{"formula": "gaseous iodine pentafluoride (IF5)", "case": "F atom (bonded to I; F-I 1.83 Å), free molecule", "xc": "PBEsol ΔSCF on r2SCAN+rVV10 geometries", "vacuum-referenced F 1s core-level binding energy calibrated against one experimental peak [eV]": 693.79, "chemical shift ΔEb of the fluorine 1s binding energy relative to fluorine bonded to hydrogen in HF vapour [eV]": -0.52}
{"formula": "monoclinic HfO2(-111) fluorinated to 18.3 F atoms/nm²", "case": "surface F atom (bonded to Hf, and to Hf of the adsorbate; 0.5 Å below the adsorbate-free surface's top heavy atom; one of 3 alike) beside reacted HfI4 (split into HfI3 (on F) and I (on Hf)), adsorbed at a surface density of 0.76 × 10¹⁴ per cm²", "xc": "r2SCAN ΔSCF on r2SCAN+rVV10 geometries", "remark": "its lab check passed, but had no case like this; the surface is metastable, as it has a lower form; other products may be lower", "EB(F 1s) (adsorbate-free surface E_vac = 0, calibrated to one experimental line) [eV]": 691.95}
{"formula": "bare cubic TaN(100), distorted", "case": "F atom (bonded to Ta of the surface; F-surface Ta 1.88 Å) of reacted NF3 (split into N (on Ta) and 3 × F (on Ta)), coverage 0.65 per nm²", "xc": "r2SCAN ΔSCF on r2SCAN+rVV10 geometries", "remark": "its lab check passed, but had no case like this; the thin slab distorts; the surface is metastable, as it has a lower form; the slab is probably too thin, so it may be 0.4 eV off; other products may be lower", "fluorine 1s electron binding energy below the Fermi level after calibration against a single experimental peak [eV]": 685.36}
{"formula": "fluorinated α-Al2O3(0001), with 5.1 terminal F and 5.1 bridging F per nm²", "case": "surface F atom (bonded to 3 Al; 2.3 Å below the surface's top heavy atom; one of 7 alike)", "xc": "r2SCAN ΔSCF on r2SCAN+rVV10 geometries", "remark": "its lab check passed, but had no case like this", "vacuum-referenced F 1s core-level binding energy calibrated against one experimental peak [eV]": 695.56}
{"formula": "hydroxylated MgO(111) (13.1 bridging OH/nm²)", "case": "F atom (in C2F3O2; bonded to C; accepting an H bond from O; one of 3 alike) of the adsorbed product of the step OH* + CF3COOH → O2CCF3* + H2O, adsorbed at a surface density of 1.09 × 10¹⁴ per cm²", "xc": "r2SCAN ΔSCF on r2SCAN+rVV10 geometries", "remark": "its lab check passed, but had no case like this; the product may have lower forms", "EB(F 1s) (adsorbate-free surface E_vac = 0, calibrated to one experimental line) [eV]": 691.80}
{"formula": "Si0.5Ge0.5(100)-(2×1) slab whose dimer atoms each carry one H", "case": "F atom (bonded to Si of the surface) of reacted XeF2 (split into Xe (with no bond to the surface), F (on Si) and F (on Ge)), adsorbed at a surface density of 0.82 × 10¹⁴ per cm²", "xc": "HSE06 ΔSCF on r2SCAN+rVV10 geometries", "remark": "its lab check passed, but had no case like this; one random arrangement of the alloy; other products may be lower", "EB(F 1s) (adsorbate-free surface E_vac = 0, calibrated to one experimental line) [eV]": 690.37}
{"formula": "adsorbate-free W(110)", "case": "F atom (bonded to 2 W of the surface) of reacted ClF3 (split into Cl (on W) and 3 × F (on W)), adsorbed at a surface density of 0.88 × 10¹⁴ per cm²", "xc": "PBEsol ΔSCF on r2SCAN+rVV10 geometries", "remark": "its lab check passed, but had no case like this; other products may be lower", "fluorine 1s electron binding energy below the Fermi level after calibration against a single experimental peak [eV]": 684.59}
{"formula": "0.5 ML O(3-fold hollow)/Mo(110)-(2×1)", "case": "F atom (bonded to W, and to Mo of the surface; one of 2 alike) of intact adsorbed WF6, adsorbed at a surface density of 0.89 × 10¹⁴ per cm²", "xc": "RPBE ΔSCF on r2SCAN+rVV10 geometries", "remark": "its lab check passed, but had no case like this", "fluorine 1s electron binding energy below the Fermi level after calibration against a single experimental peak [eV]": 684.31}
{"formula": "bare TiN(100)", "case": "F atom (bonded to W; one of 2 alike) of intact adsorbed WF6, coverage 0.86 per nm²", "xc": "r2SCAN ΔSCF on r2SCAN+rVV10 geometries", "remark": "its lab check passed, but had no case like this", "fluorine 1s electron binding energy below the Fermi level after calibration against a single experimental peak [eV]": 683.60}
{"formula": "pristine CoSi2(111) terminated by a complete Si–Co–Si triple layer", "case": "F atom (bonded to Si of the surface; one of 2 alike) of reacted MoF6 (split into F4Mo (on Co and Si) and 2 × F (on Si)), adsorbed at a surface density of 0.91 × 10¹⁴ per cm²", "xc": "PBEsol ΔSCF on r2SCAN+rVV10 geometries", "remark": "its lab check passed, but had no case like this; other products may be lower", "fluorine 1s electron binding energy below the Fermi level after calibration against a single experimental peak [eV]": 684.73}
{"formula": "Si(100)-(2×1), with one OH and one H on each dimer, and every OH on the same side of the row", "case": "F atom (bonded to Si of the surface; accepting an H bond from O; one of 2 alike) of reacted XeF2 (split into Xe (with no bond to the surface) and 2 × F (on Si)), coverage 0.85 per nm²", "xc": "r2SCAN ΔSCF on r2SCAN+rVV10 geometries", "remark": "its lab check passed, but had no case like this; other products may be lower", "EB(F 1s) (adsorbate-free surface E_vac = 0, calibrated to one experimental line) [eV]": 690.01}
{"formula": "AlN(10-10), with one F on each top Al and one H on each top N", "case": "surface F atom (bonded to Al, and to Hf of the adsorbate; level with the adsorbate-free surface's top heavy atom; one of 2 alike) beside intact adsorbed HfCl4, adsorbed at a surface density of 1.08 × 10¹⁴ per cm²", "xc": "r2SCAN ΔSCF on r2SCAN+rVV10 geometries", "remark": "its lab check passed, but had no case like this", "EB(F 1s) (adsorbate-free surface E_vac = 0, calibrated to one experimental line) [eV]": 692.39}
{"formula": "pristine NiAl (110) facet", "case": "F atom (in CF2; bonded to C; one of 2 alike) of reacted CF3 (split into CF2 (on Ni) and F (on Al)), adsorbed at a surface density of 1.08 × 10¹⁴ per cm²", "xc": "PBEsol ΔSCF on r2SCAN+rVV10 geometries", "remark": "its lab check passed, but had no case like this; other products may be lower", "fluorine 1s electron binding energy below the Fermi level after calibration against a single experimental peak [eV]": 686.92}
{"formula": "bare C54-TiSi2(001)", "case": "F atom (in F4Mo; bonded to Mo; one of 2 alike) of reacted MoF6 (split into F4Mo (on Si and Ti) and 2 × F (on Ti)), coverage 0.64 per nm²", "xc": "r2SCAN ΔSCF on r2SCAN+rVV10 geometries", "remark": "its lab check passed, but had no case like this; the thin slab distorts; the surface is metastable, as it has a lower form; other products may be lower", "fluorine 1s electron binding energy below the Fermi level after calibration against a single experimental peak [eV]": 683.74}
{"formula": "adsorbate-free Al(111)", "case": "F atom (in F5Mo; bonded to Mo, and to Al of the surface; one of 4 alike) of the adsorbed product of the step MoF6 → MoF5* + F*, adsorbed at a surface density of 0.91 × 10¹⁴ per cm²", "xc": "RPBE ΔSCF on r2SCAN+rVV10 geometries", "remark": "its lab check passed, but had no case like this; the product may have lower forms", "fluorine 1s electron binding energy below the Fermi level after calibration against a single experimental peak [eV]": 685.23}
{"formula": "gaseous difluoromethane (CH2F2)", "case": "F atom (bonded to C; one of 2 alike), free molecule", "xc": "PBEsol ΔSCF on r2SCAN+rVV10 geometries", "vacuum-referenced F 1s core-level binding energy calibrated against one experimental peak [eV]": 693.76, "chemical shift ΔEb of the fluorine 1s binding energy relative to fluorine bonded to hydrogen in HF vapour [eV]": -0.55}